crystal  space group  case  functional  result  measured
alpha-Sr2CrO4  I4/mmm  -  r²SCAN+U+rVV10  density 5.35 g/cm³; energy above competing phases -16 meV/atom  -
ordered NaI0.25Cl0.75  Cmcm, no. 63  -  PBE  density 2.15 g/cm³; cohesive energy 2.89 eV/atom  -
Sn3Co4Zr3  Imm2, no. 44  -  r²SCAN+rVV10  density 8.25 g/cm³; energy above competing phases 25 meV/atom; cohesive energy 5.27 eV/atom; states at Fermi level 0.55 per eV per atom  -
RuAlO4  C2/m, no. 12  -  r²SCAN  density 5.47 g/cm³; energy above competing phases 27 meV/atom; cohesive energy 5.51 eV/atom  -
MgAgAs-type PtTiGe  -  -  r²SCAN  density 9.97 g/cm³; energy above competing phases -232 meV/atom; cohesive energy 5.72 eV/atom  -
Fe4Li7O12  P1, no. 1  -  r²SCAN+U  density 3.81 g/cm³; energy above competing phases 52 meV/atom  -
La4Cu3RhO12  P-1  -  r²SCAN  density 7.28 g/cm³; energy above competing phases 3 meV/atom; cohesive energy 5.64 eV/atom; states at Fermi level 0.04 per eV per atom  -
ZnCdMg4N4  Cmmm, no. 65  -  r²SCAN  density 3.31 g/cm³; energy above competing phases 67 meV/atom; cohesive energy 3.43 eV/atom  -
W3CoB3  Cmcm  -  r²SCAN  density 14.94 g/cm³; energy above competing phases -12 meV/atom; cohesive energy 7.17 eV/atom; states at Fermi level 0.38 per eV per atom  -
Al2Fe3Ag5S10  Pm, no. 6  -  r²SCAN  density 4.28 g/cm³; energy above competing phases 29 meV/atom; cohesive energy 3.86 eV/atom  -
FeCo3H  I4mm  -  r²SCAN  density 8.44 g/cm³; energy above competing phases 136 meV/atom; cohesive energy 4.19 eV/atom; states at Fermi level 0.67 per eV per atom  -
RhMnO3  Cc, no. 9  -  r²SCAN+U  density 6.55 g/cm³; states at Fermi level 0.071 per eV per atom  -
LiEuGaS3  Cmcm  -  r²SCAN  density 4.40 g/cm³; energy above competing phases 119 meV/atom; cohesive energy 4.07 eV/atom; states at Fermi level 0.18 per eV per atom  -
TiMnSi  P-62m  no spin  r²SCAN  density 5.65 g/cm³; cohesive energy 4.79 eV/atom; states at Fermi level 0.356 per eV per atom  -
Nowotny–Juza ZnLiN  -  -  r²SCAN+rVV10  density 5.03 g/cm³; cohesive energy 3.12 eV/atom  density = 4.61 g/cm³ (antifluorite type)
Cu2LaKSb2  Pnnm, no. 58  -  LDA  density 6.29 g/cm³; states at Fermi level 0.065 per eV per atom  -
K3OCl  R-3c, no. 167  -  PBE  density 2.00 g/cm³; cohesive energy 2.84 eV/atom  -
LuRhIn  Pnma  -  PBE  density 10.46 g/cm³; energy above competing phases -25 meV/atom; cohesive energy 4.78 eV/atom; states at Fermi level 0.47 per eV per atom  -
CuAgCl4  P2/c, no. 13  -  r²SCAN+D4  density 3.79 g/cm³; states at Fermi level 0.47 per eV per atom  -
Ba3ZnS4  I-43m  -  r²SCAN  density 4.71 g/cm³; energy above competing phases 167 meV/atom; cohesive energy 4.34 eV/atom  -
KCr3O2N2  R-3m  -  r²SCAN  density 5.09 g/cm³; energy above competing phases 16 meV/atom; cohesive energy 4.81 eV/atom  -
Al3LiSb2Te2  P-4m2, no. 115  -  r²SCAN+rVV10  density 4.15 g/cm³; energy above competing phases 13 meV/atom; cohesive energy 3.45 eV/atom  -
C1b AgMgAs  -  -  PBE  density 5.40 g/cm³; energy above competing phases 32 meV/atom; cohesive energy 2.65 eV/atom; states at Fermi level 0.006 per eV per atom  -
HfK2I6  I4/m, no. 87  -  vdW-DF-cx  density 4.70 g/cm³; energy above competing phases 9 meV/atom  -